First-principles data

Compound & Theory & Normal stiffness [GPa/nm] & Shear stiffness [GPa/nm] & Gap between the layers' outermost nuclei [Å] \\
\hline
Nb$_{2}$AgSe$_{4}$ homobilayer & r2SCAN+rVV10 & 72.8 & 8.8 & 3.129 \\
SiTe$_{2}$ homobilayer & r2SCAN+rVV10 & 46.3 & 12.2 & 3.546 \\
Sb$_{2}$Te$_{2}$Se homobilayer & r2SCAN+rVV10 & 36.8 & 15.7 & 3.119 \\